Calculated properties

MgZnO2 (space group P4/mmm) by LDA (VWN) → calculated band gap 1.8 eV [experiment: Mg0.5Zn0.5O (alloy): band gap = 4.5 eV (film)]
SnSiO4 (space group Pmn21) by HSE06@PBE → calculated band gap 3.5 eV
Al2PAs (space group R3m, rhombohedral), (0001) plane strained biaxially by +0.5% by r2SCAN → calculated band gap 1.8 eV
Sb2SSeTe (space group R3m, rhombohedral) by GW (G0W0@PBE) → calculated band gap 0.6 eV